trigonal Mo1 Te8 V2 W1 (space group P3m1), niobium substituting for molybdenum (Nb_{Mo}), substituted fraction x = 1/4
functional: r2SCAN+rVV10
remark: doubtful: the moment doesn't fit the electron count, so bands are partly filled on this k-mesh
calculated gap between filled and empty levels: 0.000 eV

monoclinic Si6 Sn1 (space group C2/m), neutral tin on the silicon site (Sn_{Si}) (site 5 of 6), 42 atoms/cell
functional: DFT (r2SCAN)
calculated gap between filled and empty levels: 0.024 eV

cubic Cs3 F1 O4 Te1 (space group P-43m), chlorine substituting for oxygen (Cl_{O}), substituted fraction x = 1/16
functional: GW (G₀W₀@r2SCAN)
calculated gap between filled and empty levels: 3.241 eV

orthorhombic Cu1 O3 Si1 (space group Pmma), platinum substituting for copper (Pt_{Cu}), substituted fraction x = 1/6
functional: sX-LDA
remark: not the ground state
calculated gap between filled and empty levels: 4.464 eV
net spin moment of the cell: 5 μB
largest spin moment on one atom: 0.837 μB

cubic Ag1 F6 I1 (space group Fm-3m), platinum substituting for silver (Pt_{Ag}), substituted fraction x = 1/4
functional: DFT-PBEsol
calculated gap between filled and empty levels: 0.000 eV

MnI2O6 (space group P21), N substituting for O (site 6 of 6), 4.17% N
functional: hybrid DFT (HSE06)
remark: not the ground state
calculated gap between filled and empty levels: 1.791 eV
net spin moment of the cell: 19 μB
largest spin moment on one atom: 4.566 μB

monoclinic Cs1 Rb3 Sn2 Zn2 (space group Pm), aluminum substituting for zinc (Al_{Zn}), substituted fraction x = 1/8
functional: vdW-DF2
remark: doubtful: the moment doesn't fit the electron count, so bands are partly filled on this k-mesh
calculated gap between filled and empty levels: 0.000 eV

trigonal Sb2 Sc6 W1 (space group P31m), neutral scandium vacancy (V_{Sc}) (11-fold site), 27 atoms/cell
functional: hybrid DFT (HSE06)
calculated gap between filled and empty levels: 0.000 eV